First-principles data

low-density a-InGaZnO₄ model with ρ = 5.24 g·cm⁻³, In atom (bonded to 5 O; to 6 O without the defect; 3.94 Å from the defect) at an O vacancy holding one H (charge -1; as H on metal; the missing O was bonded to 1 Ga and 2 Zn; nearest metals Zn at 1.6 Å, Ga at 1.7 Å, Zn at 2.1 Å, Zn at 2.8 Å and Zn at 3.7 Å) | r2SCAN (remark: such values missed their lab check, which had only other elements; a learned potential made the glass; it may ionize in a larger cell; metals trap two of the electrons, and in HSE06 such forms are almost never as stable as charge +1; the sign means little, as η is near 1) | ¹¹⁵In NMR quadrupolar coupling parameter C_Q 321 MHz | ηQ 0.97